Computed values

We ran DD-RSH-CAM with spin-orbit coupling on monoclinic BeSnF₄ [No. 5] and found that its calculated lowest direct band-to-band transition energy minus band gap in DD-RSH-CAM is 0.22 eV.
When triclinic CsTl₇(TeO₃)₄ [No. 1] is calculated with DD-RSH-CAM with spin-orbit coupling, the calculated lowest direct band-to-band transition energy minus band gap in DD-RSH-CAM is 0.08 eV.
When trigonal Mg₉Se₈I₂ [No. 164] is calculated with DD-RSH-CAM with spin-orbit coupling, the calculated lowest direct band-to-band transition energy minus band gap in DD-RSH-CAM is 0.03 eV.
When tetragonal KCdAs [No. 129] is calculated with DD-RSH-CAM with spin-orbit coupling, the calculated lowest direct band-to-band transition energy minus band gap in DD-RSH-CAM is 0.02 eV.
When monoclinic HgAlS₂ [No. 12] is calculated with DD-RSH-CAM with spin-orbit coupling, the calculated lowest direct band-to-band transition energy minus band gap in DD-RSH-CAM is 0.25 eV.
We ran DD-RSH-CAM with spin-orbit coupling on trigonal BaCd₂P₂ [No. 164] and found that its calculated lowest direct band-to-band transition energy minus band gap in DD-RSH-CAM is 0.00 eV.
When rhombohedral Li₄MgP₂ [No. 160] is calculated with DD-RSH-CAM, the calculated lowest direct band-to-band transition energy minus band gap in DD-RSH-CAM is 0.68 eV.
We ran DD-RSH-CAM with spin-orbit coupling on CsLiBr2 [P4/nmm] and found that its calculated lowest direct band-to-band transition energy minus band gap in DD-RSH-CAM is 0.16 eV.
We ran DD-RSH-CAM with spin-orbit coupling on orthorhombic Na₂TlBO₃ [No. 59] and found that its calculated lowest direct band-to-band transition energy minus band gap in DD-RSH-CAM is 0.00 eV.
When tetragonal RbNaS [No. 129] is calculated with DD-RSH-CAM with spin-orbit coupling, the calculated lowest direct band-to-band transition energy minus band gap in DD-RSH-CAM is 0.08 eV.
When tetragonal LiAg₂IBr₂ [No. 119] is calculated with DD-RSH-CAM with spin-orbit coupling, the calculated lowest direct band-to-band transition energy minus band gap in DD-RSH-CAM is 0.00 eV.
When Cs2AgIrF6 [Fm-3m] is calculated with DD-RSH-CAM with spin-orbit coupling, the calculated lowest direct band-to-band transition energy minus band gap in DD-RSH-CAM is 0.00 eV.
We ran DD-RSH-CAM on tetragonal CaBeSiO₄ [No. 82] and found that its calculated lowest direct band-to-band transition energy minus band gap in DD-RSH-CAM is 0.20 eV.
We ran DD-RSH-CAM with spin-orbit coupling on rhombohedral Mg₂P₂Se₆ [No. 148] and found that its calculated lowest direct band-to-band transition energy minus band gap in DD-RSH-CAM is 0.00 eV.
When tetragonal BaCdSiTe₄ [No. 82] is calculated with DD-RSH-CAM with spin-orbit coupling, the calculated lowest direct band-to-band transition energy minus band gap in DD-RSH-CAM is 0.00 eV.
When PbI2 [Fd-3m] is calculated with DD-RSH-CAM with spin-orbit coupling, the calculated lowest direct band-to-band transition energy minus band gap in DD-RSH-CAM is 0.18 eV.